Computed values

HSE06 ΔSCF on r2SCAN+rVV10 geometries run on bare SnO2 rutile (110) surface, Mo atom (in F5Mo; bonded to 5 F, and to O of the surface) of reacted MoF6 (split into F5Mo (on O and Sn) and F (on Sn)), θ = 0.78 nm⁻² (remark: not checked against measurements; other products may be lower; less sure, as electrons probably drifted into a level that the hole pulls down; less sure for a transition metal in a compound) finished: Mo 3d5/2 binding energy shift relative to Mo bonded to 6 F in gas-phase MoF6 = -2.92 eV